Simulation summary

Q: What does DFT-PBEsol give for 8H-silicon carbide in P63mc, no. 186 (+3% (10-10) biaxial strain, out-of-plane dimension fixed)?
A: The mean electron effective mass is 0.38 m_e.
In experiments on unstrained SiC (alpha, wurtzite, P63mc), the electron mass is 0.6 m_e (300 K).

Q: What does DFT-PBE give for a nanosheet of CdH4MgO4 (both in-plane lattice constants changed by +2%)?
A: The mean electron effective mass is 0.49 m_e.

Q: What does DFT-PBE give for H6Na3O7P in R3, no. 146?
A: The mean electron effective mass is 0.48 m_e.

Task: estimate the DFT-PBEsol result for Al2B3N5 in R3m, no. 160.
Answer: mean electron effective mass 0.44 m_e